DFT results

BaNiRuGe2 (I-4m2), neutral Ru-on-Ni antisite, 25-atom cell; r²SCAN+rVV10; N(E) within ~0.4 eV of EF: 0.384 states/eV per atom
Rh₆Mg₄InGa (#139); PBEsol; N(E) within ~0.4 eV of EF: 0.482 states/eV per atom; isotropic shear modulus μ (Hill approximation): 73.81 GPa; Young's modulus E in the Hill approximation: 189.3 GPa; ω_max(Γ) of the simulation cell: 325.7 cm-1; energy of mixing ΔE_mix (reference states: Rh₃Mg₂In and Rh₃Mg₂Ga, both in space group P4/mmm): 17.44 meV per atom; Poisson's ratio from the Hill-averaged bulk and shear moduli: 0.282